First-principles data

[DFT (LDA)] epsilon-InSe (P-6m2), Cd dopant on an In site (site 2 of 2), 1 out of 16 (remark: doubtful: it includes the strain energy of another functional's geometry): substitution energy E_sub = 0.61 eV